Computed values

Q: What does LAK on r2SCAN geometries give for a Zn atom (bonded to 4 O; 3.36 Å from the defect) at an O vacancy holding one H (charge +1; as H on metal; the missing O was bonded to 1 Ga and 2 Zn; nearest metals Ga at 1.7 Å, Zn at 2.0 Å, Zn at 2.1 Å, Ga at 3.0 Å and Zn at 3.4 Å) in a-GaZnO (Ga:Zn = 1:2) (remark: such values missed their lab check; a learned potential made the glass)?
A: The zinc-67 quadrupolar coupling C_Q is 14.2 MHz.

Task: estimate the HSE06 on r2SCAN geometries result for a Zn atom (bonded to 4 O; 3.30 Å from the defect) at interstitial H (charge -1; as H on metal; nearest metals Zn at 1.6 Å, Zn at 1.8 Å, Zn at 2.5 Å, In at 2.9 Å and Zn at 3.3 Å) in a-InZnO (In:Zn = 1:2) (remark: such values missed their lab check; a learned potential made the glass; usually not the lowest form at this charge).
Answer: zinc-67 quadrupolar coupling C_Q -13.9 MHz

Q: What does r2SCAN give for a Zn atom (bonded to 5 O; 3.84 Å from the defect) at an O vacancy holding one H (charge +1; as H on metal; the missing O was bonded to 2 Ga and 2 Zn; nearest metals Zn at 1.7 Å, Ga at 1.9 Å, Ga at 2.3 Å, Zn at 2.4 Å and Ga at 3.4 Å) in amorphous phase of In-Ga-Zn-O with 1:3:2 cation stoichiometry (remark: such values missed their lab check; a learned potential made the glass)?
A: The zinc-67 quadrupolar coupling C_Q is -9.1 MHz and the asymmetry η_Q of the quadrupole coupling tensor is 0.48.

Task: estimate the r2SCAN result for a Zn atom (bonded to 4 O; 2.35 Å from the defect) at interstitial H (charge -1; as a hydroxyl; nearest metals Zn at 2.4 Å, Zn at 2.4 Å, Zn at 2.4 Å, Zn at 2.6 Å and Zn at 2.7 Å) in a-InZnO (In:Zn = 1:5) (remark: such values missed their lab check; a learned potential made the glass; metals trap two of the electrons, and in HSE06 such forms are almost never as stable as charge +1; includes a lasting rearrangement of the glass; the sign means little, as η is near 1).
Answer: zinc-67 quadrupolar coupling C_Q 21.5 MHz and asymmetry η_Q of the quadrupole coupling tensor 0.90

Task: estimate the HSE06 on r2SCAN geometries result for a Zn atom (bonded to 4 O; 3.54 Å from the defect) at an O vacancy (charge 0; the missing O was bonded to 3 In and 1 Zn; nearest metals Zn at 1.5 Å, In at 2.1 Å, In at 2.1 Å, In at 2.6 Å and In at 3.5 Å) in amorphous phase of In-Ga-Zn-O with 2:1:1 cation stoichiometry (remark: such values missed their lab check; a learned potential made the glass; it may ionize in a larger cell; the sign means little, as η is near 1).
Answer: zinc-67 quadrupolar coupling C_Q -15.5 MHz

Q: What does r2SCAN give for a Zn atom (bonded to 6 O; 3.66 Å from the defect) at two interstitial H from a split H2 (charge 0; as one H on metal and a hydroxyl; the metals nearest to either H are Zn at 1.7 Å, In at 2.1 Å, Zn at 2.5 Å, Zn at 2.5 Å and In at 2.7 Å) in amorphous InGaZnO4 quenched at 270 K/ps (remark: such values missed their lab check; a learned potential made the glass)?
A: The zinc-67 quadrupolar coupling C_Q is 11.7 MHz and the asymmetry η_Q of the quadrupole coupling tensor is 0.88.

Task: estimate the HSE06 on r2SCAN geometries result for a Zn atom (bonded to 5 O at 1.93 to 2.27 Å) in a-GaZnO (Ga:Zn = 1:5) (defect-free, melt-quenched sample 6) (remark: such values missed their lab check; a learned potential made the glass).
Answer: zinc-67 quadrupolar coupling C_Q -25.8 MHz

Q: What does HSE06 on r2SCAN geometries give for a Zn atom (bonded to 4 O; 3.14 Å from the defect) at an O vacancy holding two H (charge +2; as one H on metal and a hydroxyl; the missing O was bonded to 1 In and 2 Zn; nearest metals Zn at 1.9 Å, Zn at 2.0 Å, In at 2.2 Å, Zn at 2.7 Å and Zn at 3.1 Å) in amorphous In-Ga-Zn oxide (In:Ga:Zn = 5:1:6) (remark: such values missed their lab check; a learned potential made the glass)?
A: The zinc-67 quadrupolar coupling C_Q is 29.5 MHz.

Task: estimate the LAK on r2SCAN geometries result for a Zn atom (bonded to 4 O; 3.87 Å from the defect) at an O vacancy holding one H (charge -1; as H on metal; the missing O was bonded to 1 Ga and 3 Zn; nearest metals Zn at 1.7 Å, Ga at 1.7 Å, Zn at 1.8 Å, Zn at 2.1 Å and Zn at 3.7 Å) in a-GaZnO (Ga:Zn = 1:1) (remark: such values missed their lab check; a learned potential made the glass; it may ionize in a larger cell; metals trap two of the electrons).
Answer: zinc-67 quadrupolar coupling C_Q 19.1 MHz

Q: What does HSE06 on r2SCAN geometries give for a Zn atom (bonded to 4 O at 1.93 to 1.98 Å) in a-GaZnO (Ga:Zn = 2:1) (defect-free, melt-quenched sample 6) (remark: such values missed their lab check; a learned potential made the glass)?
A: The zinc-67 quadrupolar coupling C_Q is -16.3 MHz.

Q: What does LAK on r2SCAN geometries give for a Zn atom (bonded to 3 O; to 4 O without the defect; 2.39 Å from the defect) at an O vacancy with one H 3.1 Å away (charge -1; as H on metal; the missing O was bonded to 3 In; the metals nearest to the vacant site are In at 1.5 Å, In at 2.1 Å, In at 2.4 Å, Zn at 2.4 Å and In at 3.6 Å) in a-InZnO (In:Zn = 2:1) (remark: such values missed their lab check; a learned potential made the glass; it may ionize in a larger cell; metals trap two of the electrons, and in HSE06 such forms are almost never as stable as charge +1; includes a lasting rearrangement of the glass)?
A: The zinc-67 quadrupolar coupling C_Q is 46.5 MHz.

Q: What does HSE06 on r2SCAN geometries give for a Zn atom (bonded to 5 O at 1.91 to 2.37 Å) in amorphous phase of In-Ga-Zn-O with 4:1:1 cation stoichiometry (defect-free, melt-quenched sample 5) (remark: such values missed their lab check; a learned potential made the glass)?
A: The zinc-67 quadrupolar coupling C_Q is -22.6 MHz.